## AlGePt$_4$Sc$_2$ (Amm2), (010) facet, 3.5 Å film
r²SCAN+SOC results
remark: doubtful
density of states within about 0.2 eV of the Fermi level: 0.469 states/eV per atom

## TaSe2, S substituting for Se in a sheet, 1 in 24
HSE06 results
work function: 5.7 eV

## ZrV2O7 (Pa-3), Re substituting for Zr, 1 in 4
HSE06 results
theoretical widest gap near the Fermi level: 2.955 eV
experiment: undoped ZrV2O7 (Pa-3): optical gap = 2.05 eV (ceramic, 298 K, UV-vis absorption)

## GaRh$_5$Y$_6$ (Immm), (001) facet, 21.7 Å film
vdW-DF-C09 results
remark: doubtful: it includes the strain energy of another functional's geometry
surface energy: 1.6 J/m²

## Ge$_4$Ti$_6$Zr (R-3m)
PET-OMat-S (machine-learned potential) results
shear modulus (Hill average): 53.00 GPa
Young's modulus (Hill average): 138.8 GPa
elastic constant C11: 195.8 GPa
elastic constant C12: 90.14 GPa
elastic constant C13: 62.13 GPa
elastic constant C33: 280.4 GPa

## Co$_4$Cu (R-3m), (0001) facet, 10.1 Å film
MS-B86bl results
remark: doubtful: it includes the strain energy of another functional's geometry
surface energy: 2.3 J/m²

## As$_3$P$_2$SbSc$_3$Y$_3$ (Cm)
HISS+SOC results
theoretical band gap: 0.0 eV

## La2Sn2O7 (Fd-3m), C substituting for O (next to 2 Sn), 1 in 28
r2SCAN results
remark: doubtful: two programs disagree under PBEsol
largest spin moment on one atom: 1.190 μB

## Au3In (Pm-3m), neutral In vacancy, 32-atom cell
LDA results
remark: doubtful
density of states within about 0.4 eV of the Fermi level: 0.317 states/eV per atom

## Ge$_2$MgRh$_2$Sr (P4mm), Sn atom occupying a Ge lattice site ($\mathrm{Sn_{Ge}}$) (site 1 of 2), 1 in 8
PBEsol results
substitution energy: 0.3 eV

## Pb$_2$Se$_2$SnTe (Cm)
HSE06 results
mean distance from Se to its 6 nearest neighbours: 3.116 Å
mean distance from Te to its 6 nearest neighbours: 3.198 Å

## Ir5Pt (Cmmm), (100) surface, 3.8 Å film
HSE06 results
work function: 5.9 eV

## CaGa$_2$Mg (Fm-3m)
PET-OMAD-S (machine-learned potential) results
energy of formation: -0.3 eV per atom

## In$_2$N$_3$Sc (Immm), neutral In monovacancy ($\mathrm{V_{In}}$), 30-atom cell, from the pure elements
PET-OMat-S+D3(BJ) (machine-learned potential) results
defect formation energy: 4.3 eV

## VPdS2 (P-6m2)
PBEsol+DMFT results
largest lasting moment of a d shell in the paramagnet: 0.308 μB
largest instantaneous moment of a d shell: 1.814 μB
mass enhancement of the quasiparticles: 1.319

## Pd$_2$Pt$_3$Zn$_4$ (P-3m1), (11-20) facet, 8.5 Å film
PBEsol results
surface energy: 1.6 J/m²